Simulation summary

| Formula | Space group | Functional | Result |
|---|---|---|---|
| DyTiO3Cl | C2/m | DFT-r2SCAN | abs(C_Q) for Cl 1.82 MHz; highest Cl NQR frequency 0.998 MHz |
| Ca2MnTiO6 | I4/m | r²SCAN+U | abs(C_Q) for Mn 5.38 MHz; highest Mn NQR frequency 1.61 MHz; principal component of the electric field gradient at the titanium site 0.82 ×10²¹ V/m²; Ti-site field-gradient asymmetry parameter 0.00; abs(C_Q) for Ti 4.90 MHz; highest Ti NQR frequency 1.05 MHz |